## Sr2TaNO3 in Cmcm
OFR2 results
E_f: -2.66 eV atom⁻¹

## In4P2AsSb in P-42m
MS2 results
E_f: -0.17 eV atom⁻¹

## Cd6ZnS2Se5 in R3m
HSE06 hybrid DFT results
E_f: -0.77 eV atom⁻¹

## chalcopyrite InGaSb2
HSE06 hybrid DFT results
E_f: -0.23 eV atom⁻¹